DFT results

PbIBr₂ (C2/m, no. 12) by r2SCAN+rVV10 => average electron effective mass 4.10 m_e
HgU₂I₆ (P3̄1m, no. 162) by r2SCAN+rVV10 => average electron effective mass 4.60 m_e
TiRuIrAl (F-43m) by r2SCAN meta-GGA => average electron effective mass 0.54 m_e
C₁₆H₂₀INO₂ (P1̄, no. 2) by r2SCAN+rVV10 => average electron effective mass 30.00 m_e
K2ThNpO6 (Fm-3m) by r2SCAN meta-GGA => average electron effective mass 15.00 m_e
hexagonal rubidium trifluorozincate by r2SCAN meta-GGA => average electron effective mass 0.48 m_e
Sr₂GdO₄ (Pbam, no. 55) by HSE06 hybrid DFT => average electron effective mass 2.30 m_e
NaLiNpO4 (Imma) by r2SCAN meta-GGA => average electron effective mass 6.10 m_e
KBCF6 (P21/c) by r2SCAN meta-GGA => average electron effective mass 0.99 m_e
PaHTeSe (R3m, no. 160) by r2SCAN+rVV10 => average electron effective mass 6.00 m_e
BaCdPoO (P6₃mc, no. 186) by r2SCAN+rVV10 => average electron effective mass 0.15 m_e
NdOI (P4/nmm, no. 129) by r2SCAN+rVV10 => average electron effective mass 1.20 m_e
K2TlVSe4 (I-42m) by r2SCAN+rVV10 => average electron effective mass 1.40 m_e
Li4Ni3Fe(PO4)4 (Pm) by r2SCAN+U => average electron effective mass 8.90 m_e
barium zinc oxysulfide (Cmcm, no. 63) by r2SCAN meta-GGA => average electron effective mass 0.44 m_e
Ba3SnS5 (I4/mcm) by r2SCAN+rVV10 => average electron effective mass 0.84 m_e
wurtzite-derived beta-copper(I) gallium oxide by r2SCAN meta-GGA => average electron effective mass 0.76 m_e
TbErCl₆ (C2, no. 5) by r2SCAN+rVV10 => average electron effective mass 1.30 m_e
Li3Mg(CO3)(PO4) (P21) by r2SCAN meta-GGA => average electron effective mass 1.70 m_e
LaSnSbO6 (P312) by r2SCAN meta-GGA => average electron effective mass 0.48 m_e
Rb₂PbHgCl₆ (R3̄, no. 148) by r2SCAN+rVV10 => average electron effective mass 0.41 m_e
C15H6F4INO (P21) by r2SCAN+rVV10 => average electron effective mass 5.80 m_e
CsSmS₂ (R3̄m, no. 166) by r2SCAN+rVV10 => average electron effective mass 0.49 m_e
NaCrCl₄ (C2/c, no. 15) by r2SCAN+U+rVV10 => average electron effective mass 12.00 m_e
TlAuPuSe₃ (Cmcm, no. 63) by r2SCAN+rVV10 => average electron effective mass 8.00 m_e
K₄BiNp₃O₁₂ (C2/m, no. 12) by r2SCAN meta-GGA => average electron effective mass 5.60 m_e
CsNpSe₂F (P2₁/m, no. 11) by r2SCAN+rVV10 => average electron effective mass 15.00 m_e
CsMnGa2(PO4)3·2H2O (C2/c) by r2SCAN+U => average electron effective mass 0.47 m_e
K₃Bi₂ScSe₆ (C2/m, no. 12) by r2SCAN+rVV10 => average electron effective mass 0.51 m_e
Mg₂NiNb₂O₈ (C2/c, no. 15) by r2SCAN+U => average electron effective mass 5.00 m_e
Tl₃Y₂SbSe₆ (C2/m, no. 12) by r2SCAN+rVV10 => average electron effective mass 0.23 m_e
La₂MgNbO₆ (P2₁/c, no. 14) by r2SCAN meta-GGA => average electron effective mass 5.00 m_e